DFT results

two-layer ZrSe2 in antiparallel alignment with one layer translated half the way from AbC AcB to AbC BaC stacking, anions in capital letters, lowest plane first, gate-doped equally from both sides, carrier distribution at 300 K, atoms not allowed to move | DFT-LDA (remark: not checked against measurements) | electronic free energy relative to AbC AcB stacking with 3×10¹³ holes per cm²: 11.86 meV per unit cell | electronic free energy relative to AbC AcB stacking with 1×10¹³ holes per cm²: 12.03 meV per unit cell | electronic free energy relative to AbC AcB stacking with 0.3×10¹³ holes per cm²: 12.00 meV per unit cell | electronic free energy relative to AbC AcB stacking with no carriers: 12.02 meV per unit cell | electronic free energy relative to AbC AcB stacking with 0.3×10¹³ electrons per cm²: 12.06 meV per unit cell | electronic free energy relative to AbC AcB stacking with 1×10¹³ electrons per cm²: 12.08 meV per unit cell
two-layer PtS2 in antiparallel alignment with one layer translated half the way from AbC AcB to AbC BaC stacking, anions in capital letters, lowest plane first, gate-doped equally from both sides, carrier distribution at 300 K, atoms not allowed to move | rev-vdW-DF2 with spin-orbit coupling (remark: not checked against measurements) | electronic free energy relative to AbC AcB stacking with 3×10¹³ holes per cm²: 25.60 meV per unit cell | electronic free energy relative to AbC AcB stacking with 1×10¹³ holes per cm²: 24.99 meV per unit cell | electronic free energy relative to AbC AcB stacking with 0.3×10¹³ holes per cm²: 24.70 meV per unit cell | electronic free energy relative to AbC AcB stacking with no carriers: 24.56 meV per unit cell | electronic free energy relative to AbC AcB stacking with 0.3×10¹³ electrons per cm²: 24.50 meV per unit cell | electronic free energy relative to AbC AcB stacking with 1×10¹³ electrons per cm²: 24.34 meV per unit cell
two-layer SnSe2 in antiparallel alignment with one layer translated half the way from AbC AcB to AbC BaC stacking, anions in capital letters, lowest plane first, gate-doped equally from both sides, carrier distribution at 300 K, atoms not allowed to move | r2SCAN+rVV10 (remark: not checked against measurements) | electronic free energy relative to AbC AcB stacking with 3×10¹³ holes per cm²: 19.64 meV per unit cell | electronic free energy relative to AbC AcB stacking with 1×10¹³ holes per cm²: 19.69 meV per unit cell | electronic free energy relative to AbC AcB stacking with 0.3×10¹³ holes per cm²: 19.64 meV per unit cell | electronic free energy relative to AbC AcB stacking with no carriers: 19.60 meV per unit cell | electronic free energy relative to AbC AcB stacking with 0.3×10¹³ electrons per cm²: 19.25 meV per unit cell | electronic free energy relative to AbC AcB stacking with 1×10¹³ electrons per cm²: 18.55 meV per unit cell